Simulation summary

LiGeBr<sub>3</sub> [Pnma, #62]
functional: a symmetry test for piezoelectricity
max. harvester FoM e<sub>31</sub>,f²/ε: 0.0 GPa
hydrostatic piezoelectric charge coefficient: 0.0 pC/N
largest shear component of the piezoelectric tensor d<sub>ij</sub>: 0.0 pC/N
maximum thickness-shear electromechanical coupling coefficient k²: 0.0 %

sodium tetrafluoroaluminate [Cmcm, #63]
functional: a symmetry test for piezoelectricity
max. harvester FoM e<sub>31</sub>,f²/ε: 0.0 GPa
hydrostatic piezoelectric charge coefficient: 0.0 pC/N
largest shear component of the piezoelectric tensor d<sub>ij</sub>: 0.0 pC/N
maximum thickness-shear electromechanical coupling coefficient k²: 0.0 %